Calculated properties

Formula	Symmetry	Case	Functional	Remark	Result
Al2O3	-	nitrogen hopping between interstitial positions, corundum, +3 charge state	HSE06 hybrid DFT	r2SCAN's barrier changed by +0.36 eV from the smaller supercell to the larger, so it may not be converged in the cell's size; r2SCAN's value in the smaller cell, where this and the later corrections are taken, differs from the larger cell's by 0.36 eV; this method missed its lab check	E_m (3D) 3.32 eV
GaMg2CuSe4	I-42m, tetragonal	gallium-on-magnesium antisite (Ga_Mg), at the defect's most favorable μ limit	r²SCAN with HSE06 band edges	further charges may be stable	formation energy (charge +1, Fermi level at VBM) -1.03 eV; formation energy (charge -1, Fermi level at VBM) 3.27 eV
PrLiO2	P2_1/c, monoclinic	interstitial lithium (Li_i)	HSE06 hybrid DFT	further charges may be stable; 4f levels left out	(+/0) level relative to the valence band maximum 4.59 eV; (+/0) level's depth below the conduction band minimum 0.37 eV
AuOF	R-3, rhombohedral	fluorine-site vacancy (V_F)	r²SCAN with HSE06 band edges	-	zero-phonon line for electron capture in charge state +1 1.79 eV; relaxation energy for electron capture in charge state +1 0.48 eV; mean phonon energy ħω for electron capture at q = +1 36 meV; classical electron capture barrier for charge state +1 0.88 eV; PL band maximum ħω_max for radiative capture of a CBM electron in charge state +1 1.30 eV; PL band width W(300 K) for electron capture by the +1 state 0.40 eV